When Pt3Mn4 (space group R3) (at 15 GPa) is calculated with r2SCAN (remark: not the ground state), the net spin moment is 2.30 μ_B/atom.
We ran LDA on FeCo3Si2 (space group C2/m) (at 10 GPa) and found that its density of states N(E) averaged over approximately E<sub>F</sub> ± 0.2 eV is 0.997 states/eV per atom, its spin polarization near the Fermi level is -40.37 % and its maximum local spin moment is 2.042 μ_B.
We ran rev-vdW-DF2 on BSe (space group R-3m) (at 3 GPa) and found that its electron band mass is 0.31 mₑ.
When monoclinic Zn<sub>3</sub>SeTe<sub>2</sub> (space group No. 9) is calculated with PET-MAD-S 1.6 (machine-learned potential), the polycrystalline shear modulus in the Voigt-Reuss-Hill approximation is 25.59 GPa, the aggregate Young's modulus Y (VRH) is 65.66 GPa, the ν<sub>H</sub> is 0.283, the longitudinal sound speed in the polycrystalline material is 3.905 km/s, the speed of sound (shear waves, polycrystal) is 2.148 km/s and the elastic Debye temperature θ<sub>D</sub> is 239.2 K.
We ran TM on orthorhombic VWB<sub>2</sub> (space group No. 38) and found that its atomic volume is 9.7 A^3/atom.
We ran PBEsol on rhombohedral Ge<sub>5</sub>S<sub>2</sub>Se<sub>2</sub>Te (space group No. 160) (remark: doubtful: it relaxed to a cell whose proportions differ from the given one's by over 8%) and found that its atomic volume is 21.6 A^3/atom.
When FeNi4Zn3 (space group P4/mmm) is calculated with PBEsol, the calculated energy gap is 0.00 eV.
We ran WC on monoclinic SrY<sub>2</sub>S<sub>4</sub> (space group No. 10) and found that its atomic volume is 26.2 A^3/atom.
We ran r²SCAN+rVV10 on CaB2F8 (space group P-3m1) (+0.8% biaxial strain in the (0001) plane) and found that its electron band mass is 0.81 mₑ.
When hexagonal TiMoS<sub>2</sub>Te<sub>2</sub> (space group No. 187) (lattice fixed to that of HfMoS<sub>2</sub>Te<sub>2</sub>) is calculated with LDA, the density of states N(E) averaged over approximately E<sub>F</sub> ± 0.2 eV is 0.664 states/eV per atom, the spin polarization near the Fermi level is 13.78 % and the maximum local spin moment is 0.102 μ_B.
We ran r2SCAN on tetragonal CuAuSn (space group No. 139) and found that its density of states N(E) averaged over approximately E<sub>F</sub> ± 0.2 eV is 0.283 states/eV per atom.
When PbSe (space group Pm-3m) (at 4 GPa) is calculated with r2SCAN, the ⟨v<sub>F</sub>⟩ is 5.317 10⁵ m/s.
When triclinic C<sub>3</sub>H<sub>3</sub>N<sub>7</sub>S<sub>3</sub> (space group No. 2) is calculated with HISS (remark: doubtful), the electron band mass is 1.55 mₑ.
We ran PBEsol on orthorhombic H<sub>3</sub>GaNF<sub>3</sub> (space group No. 39) (+1.5% isotropic strain within the (010) plane) (remark: doubtful) and found that its hole effective mass (harmonic mean over directions) is 4.600 mₑ.
We ran PET-OMat-S (machine-learned potential) on Ta5Mn4Ni (space group P4/mmm) (at 16 GPa) and found that its atomic volume is 13.5 A^3/atom.
We ran PBEsol on CdZn3Se2Te2 (space group R3m) and found that its calculated energy gap is 0.53 eV.
We ran r2SCAN on orthorhombic CaB<sub>2</sub>O<sub>4</sub> (space group No. 66) and found that its strong-absorption onset (α = 10 μm⁻¹) is 8.511 eV, its reflectivity R(λ = 589 nm) is 6.637 %, its refractive index at a wavelength of 589 nm is 1.694, its absorption index k at 589 nm is 0.000, its refractive index at a wavelength of 193 nm is 1.897 and its absorption index k at 193 nm is 0.065.
We ran r²SCAN+D3(BJ) on triclinic C<sub>3</sub>S<sub>8</sub> (space group No. 2) and found that its ΔE<sub>f</sub> is 0.11 eV/atom.
When Cd3BeS2Te2 (space group Pm) is calculated with r2SCAN, the hole effective mass (harmonic mean over directions) is 0.304 mₑ.
When orthorhombic CrPt<sub>2</sub> (space group No. 71) (lattice fixed to that of NbPt<sub>2</sub>) is calculated with AM05, the net spin moment is 0.77 μ_B/atom.
When monoclinic MnBSi (space group No. 11) is calculated with PBEsol, the density of states N(E) averaged over approximately E<sub>F</sub> ± 0.2 eV is 0.178 states/eV per atom.
When cubic Nb<sub>3</sub>W<sub>5</sub> (space group No. 229) is calculated with TM, the density of states N(E) averaged over approximately E<sub>F</sub> ± 0.2 eV is 0.479 states/eV per atom.
When trigonal AsInPbCl<sub>6</sub> (space group No. 149) (lattice fixed to that of ScInPbCl<sub>6</sub>) is calculated with PBEsol, the hole effective mass (harmonic mean over directions) is 0.524 mₑ.
We ran BEEF-vdW on Ru₂PtAgAl₆ (space group #38) (remark: doubtful: it includes the strain energy of another functional's geometry) and found that its ΔE<sub>f</sub> is -0.56 eV/atom.